First-principles data

[LAK on r2SCAN geometries] amorphous In-Ga-Zn oxide (In:Ga:Zn = 10:1:1), O atom (bonded to 4 In at 2.12 to 2.38 Å), defect-free, quenched sample 6 (remark: such values missed their lab check; a learned potential made the glass): nuclear quadrupole coupling constant C_Q of ¹⁷O = 1.47 MHz
[PBEsol on r2SCAN geometries] silver [Fm-3m, no. 225], cadmium diffusion by exchange with a vacancy, on Ag's site, paired with a vacancy of Ag (remark: not checked against measurements): migration barrier in all three dimensions = 0.71 eV, energy of the highest solute–vacancy exchange transition state above the lowest-energy solute–vacancy pair = 0.54 eV, solute–vacancy binding energy (positive = attractive) = 0.01 eV
[DFT (r2SCAN)] amorphous Ga-Zn oxide (Ga:Zn = 1:1), Ga atom (bonded to 4 O; 3.27 Å from the defect) at an O vacancy holding two H (charge 0; as two H on metals; the missing O was bonded to 2 Ga and 1 Zn; nearest metals Ga at 1.8 Å, Zn at 2.0 Å, Zn at 3.0 Å, Zn at 3.1 Å and Ga at 3.2 Å) (remark: not checked against measurements; a learned potential made the glass; includes a lasting rearrangement of the glass; with the core hole its sign may differ): initial-state contribution to the Ga 1s binding energy shift from the average over Ga atoms in the defect-free film = -0.41 eV, initial-state contribution to the Ga 1s binding energy shift, referenced to the same atom with no defect present = 0.02 eV
[r2SCAN with a full core hole] amorphous Ga2O3, O atom (neighbours Ga at 1.83 Å (which has 4 O), Ga at 2.01 Å (5 O), Ga at 2.10 Å (5 O); 2.22 Å from the defect) at an O vacancy (charge +2; the missing O was bonded to 3 Ga; nearest metals Ga at 1.8 Å, Ga at 2.5 Å, Ga at 2.5 Å, Ga at 2.5 Å and Ga at 3.1 Å), 1 eV broadening, energy scale calibrated to ZnO's measured peak (remark: not checked against measurements; a learned potential made the glass; includes a lasting rearrangement of the glass): O K-edge absorption cross section at the 1st of 4 peaks = 1.13 Mb, σ_peak (O K-edge, 2nd of 4 peaks) = 1.10 Mb, O K-edge NEXAFS cross section at the 3rd of 4 maxima = 0.81 Mb, maximum cross-section of the 4th of 4 peaks in the O K-edge absorption spectrum = 0.36 Mb
[TASK on r2SCAN geometries] R3m-structured InGaZnO4 with 7.7×10²⁰ Nb atoms per cubic centimeter in place of 6.25% of its In atoms, crystal with Ga and Zn in separate layers, periodic array of neutral dopants, at the undoped r2SCAN lattice, site symmetry 3m, no spin-orbit coupling (remark: not checked against measurements; another form is close in energy, and other methods may prefer it; dopant states pin the Fermi level, so the carrier count is an estimate): calculated mean position of the majority-spin Nb d level in the band gap with respect to the valence band top = 2.60 eV, calculated bottom edge of the Nb d level (majority spin) in the gap relative to the VBM = 2.52 eV, calculated maximum energy of the majority-spin Nb d-derived gap states above the VBM = 2.75 eV, electron filling of the spin-majority Nb d-derived gap level = 100 %, niobium share of the majority-spin Nb d band in the band gap = 77 %
[ωB97X-D3(BJ)] gas-phase ligand exchange TaH3Cp2 + SiH3N(CH3)2 → TaH2(N(CH3)2)Cp2 + SiH4: Ta-N distance (new bond, first product) = 2.09 angstrom, Mayer bond order of the new Ta-N bond in the first product = 0.94, Hirshfeld charge of Ta in the first product = 0.39 e, Si-H bond length in the second product (bond formed by the reaction) = 1.48 angstrom, Si-H Mayer BO (bond formed, product 2) = 0.96, Hirshfeld charge at the Si center of the second product = 0.29 e
[DFT (PBEsol)] Mn2/Cu(100), lowest form found, unreacted with the surface (remark: the same calculation in r2SCAN+rVV10 missed its lab check): per-atom dissociation energy of the supported cluster into isolated adatoms = 0.21 eV, detachment energy of one atom to an isolated adatom = 0.43 eV, binding energy per atom relative to free atoms (positive = bound) = 3.26 eV
[DFT (PBEsol)] Si- and Ce-codoped o-ZrO2 (Pca2₁), Si at 3.12% and Ce at 3.12% of the cation sublattice, stress-free, one quasi-random Zr30SiCeO64 cell, single domain, axis 1 the long one and 3 along the polarization as counted from fluorite (remark: not checked against measurements): stiffness coefficient C11 = 324 GPa, stiffness coefficient C22 = 364 GPa, stiffness coefficient C33 = 361 GPa, stiffness coefficient C23 = 128 GPa, stiffness coefficient C13 = 106 GPa, stiffness coefficient C12 = 130 GPa